First-principles data

Q: What does r2SCAN meta-GGA give for Ti₄Mn₄Al [No. 107]?
A: The bulk modulus B_0 is 105 GPa.

Q: What does r2SCAN meta-GGA give for CaPtTl₂ [No. 63]?
A: The bulk modulus B_0 is 64 GPa.

Task: estimate the DFT (PBEsol) result for Ti₃VN₅ [No. 8].
Answer: bulk modulus B_0 214 GPa

Task: estimate the r2SCAN meta-GGA result for Nb₄Tc₂O₁₅ [No. 15].
Answer: bulk modulus B_0 138 GPa

Q: What does r2SCAN+U give for AgNi₄O₅ [No. 12]?
A: The bulk modulus B_0 is 193 GPa.

Task: estimate the r2SCAN+U result for AgMoO(PO₄) [No. 15].
Answer: bulk modulus B_0 115 GPa

Task: estimate the r2SCAN meta-GGA result for ScMnSi [P-62m].
Answer: bulk modulus B_0 97 GPa

Task: estimate the r2SCAN+U result for GaV₂O₅ [No. 15].
Answer: bulk modulus B_0 155 GPa

Q: What does r2SCAN+rVV10 give for Ta₂O₃ [No. 148]?
A: The bulk modulus B_0 is 167 GPa.

Task: estimate the r2SCAN meta-GGA result for LiB₂H₇ [No. 5].
Answer: bulk modulus B_0 10 GPa

Q: What does r2SCAN+rVV10 give for HfAsTe [No. 71]?
A: The bulk modulus B_0 is 93 GPa.

Q: What does r2SCAN meta-GGA give for Co₂GaAs [No. 4]?
A: The bulk modulus B_0 is 123 GPa.

Q: What does r2SCAN meta-GGA give for TiMn₄Co₈Si₃ [No. 221]?
A: The bulk modulus B_0 is 220 GPa.

Task: estimate the r2SCAN meta-GGA result for CaIrO₄ [No. 13].
Answer: bulk modulus B_0 106 GPa

Task: estimate the r2SCAN meta-GGA result for L12 MnPt₃ [No. 221].
Answer: bulk modulus B_0 229 GPa

Task: estimate the r2SCAN+U result for Co2FeSbO6 [Pna21].
Answer: bulk modulus B_0 171 GPa